Simulation summary

## CuRuLaB₂ (I4̄m2)
DFT-HSE06 results
bulk modulus: 132 GPa

## Al₂NiAgTi₂ (P6̄m2)
EAM (force field) results
bulk modulus: 83 GPa

## Na₄H₂O₂BrCl (Pm)
DFT-PBEsol results
bulk modulus: 27 GPa

## Li₂TeI₃Br₃ (Cm)
rVV10 results
bulk modulus: 15 GPa